Q: What does PET-OMat-S (machine-learned potential) give for Fe2Ni3Pt4 (Fmm2)?
A: The formation enthalpy is -0.2 eV per atom.

Task: estimate the rev-vdW-DF2 result for the point defect Cd_Nb in A15 Nb3Ir (1 in 24) (remark: doubtful: it includes the strain energy of another functional's geometry).
Answer: substitution energy 1.5 eV

Task: estimate the SevenNet-l3i5 (machine-learned potential) result for PbCd7S8 (Amm2).
Answer: K0 48 GPa

Task: estimate the PET-MAD-S 1.6 (machine-learned potential) result for the (11-20) Sr2Ag6Sn surface (P-3m1) (11.9 Å film).
Answer: γ_surf 0.7 J/m2

Q: What does rVV10 give for a neutral Sb vacancy in Bi2SbSe3 (P-3m1) (36-atom cell, from the pure elements)?
A: The formation enthalpy is 1.8 eV.

Task: estimate the r²SCAN+rVV10 result for the (001) surface of γ-MnO2 (C2/m) (19.6 Å film) (remark: not the ground state).
Answer: VBM depth below vacuum 7.3 eV

Q: What does r2SCAN give for the (1 0 0) AuAl8 surface (I4/mmm) (8.5 Å film) (remark: doubtful)?
A: The mean density of states in a window of roughly ±0.2 eV centred on EF is 0.356 states/eV per atom.

Q: What does PET-OMat-S (machine-learned potential) give for the (110) surface of LaNiBi (F-43m) (4.7 Å film)?
A: The γ_surf is 0.7 J/m2.

Q: What does r²SCAN+rVV10 give for the (1 0 1) CaZr4Zn5 surface (P4/mmm) (9.9 Å film)?
A: The E_vac − EF is 3.8 eV.

Q: What does r2SCAN give for the (11-20) AlNbCN surface (P3m1) (8.1 Å film)?
A: The E_vac − EF is 3.6 eV.

Q: What does PBEsol give for the (0001) surface of MgAg3 (P63/mmc) (4.7 Å film)?
A: The γ_surf is 0.9 J/m2.

Task: estimate the HSE06 result for the (11-20) surface of Ca2NH (R-3m) (10.6 Å film).
Answer: calculated energy gap 2.0 eV

Task: estimate the SevenNet-l3i5+D3(BJ) (machine-learned potential) result for an atomically thin sheet of SnGeSb4Te8 (Pm) (1 layer).
Answer: formation enthalpy -0.1 eV per atom

Q: What does AM05 give for the neutral point defect V_N (site 1 of 4) in Hf5ZrN4O6 (Cm) (32-atom cell, from the pure elements) (remark: doubtful: it includes the strain energy of another functional's geometry)?
A: The formation enthalpy is 5.0 eV.

Q: What does r2SCAN give for a (100) thin film of TaGa2Al (about 11 Å thick ({110} on the underlying tetragonal axes), with Cd for the outermost Al)?
A: The E_vac − EF is 3.9 eV.

Q: What does PBEsol give for TiWCoPt (Pmmm)?
A: The mean density of states in a window of roughly ±0.4 eV centred on EF is 0.877 states/eV per atom.